Simulation summary

crystal & space group & system & theory & surface energy [J/m²] \\
\hline
cubic Mg$_2$Rh$_6$C(111) slab & Fm$\bar{3}$m, No. 225 & 18.1 Å film & r2SCAN meta-GGA & 1.99 \\